DFT results

Q: What does WC give for Al2Te3 (aluminium telluride) in #109?
A: The calculated widest gap in the density of states around EF is 1.682 eV and the calculated ε(lowest unoccupied) − ε(highest occupied) is 1.682 eV.
Experimentally, Al2Te3 (phase not stated) has a band gap of 2.4 eV.

Task: estimate the PBE0 result for the point defect V_P× (site 2 of 2) in Al4NP2As in #8 (supercell size: 32 atoms).
Answer: calculated widest gap in the density of states around EF 0.625 eV and calculated ε(lowest unoccupied) − ε(highest occupied) 0.000 eV

Task: estimate the HSE06 result for Sn substituting for Ge in Sr3GeO5 in I4/mcm (1 in 4).
Answer: calculated widest gap in the density of states around EF 3.644 eV and calculated ε(lowest unoccupied) − ε(highest occupied) 3.644 eV

Q: What does DD-r²SCANH give for a neutral Te vacancy (site 2 of 3) in Pb3SeTe2 in P-1 (24-atom cell) (remark: doubtful)?
A: The calculated widest gap in the density of states around EF is 0.209 eV and the calculated ε(lowest unoccupied) − ε(highest occupied) is 0.209 eV.

Task: estimate the LDA+U result for cubic boron nitride.
Answer: calculated widest gap in the density of states around EF 4.355 eV and calculated ε(lowest unoccupied) − ε(highest occupied) 4.355 eV
Measurements on BN (F-43m) find a band gap of 6.0 eV (cubic).

Q: What does r²SCANh give for the point defect Sc_Ba (site 2 of 2) in Ba3W2O9 in #166 (1 out of 6)?
A: The calculated widest gap in the density of states around EF is 2.923 eV, the calculated ε(lowest unoccupied) − ε(highest occupied) is 0.000 eV and the max. atomic spin moment ms is 0.278 Bohr magnetons.

Task: estimate the DD-RSH-CAM result for the point defect Kr_i× in RbBrCl2 in #194 (supercell size: 32 atoms).
Answer: calculated widest gap in the density of states around EF 6.059 eV and calculated ε(lowest unoccupied) − ε(highest occupied) 6.059 eV

Task: estimate the vdW-DF result for the point defect N_O (site 4 of 4) in C2HO2 in #11 (1 out of 16).
Answer: calculated widest gap in the density of states around EF 2.320 eV and calculated ε(lowest unoccupied) − ε(highest occupied) 0.032 eV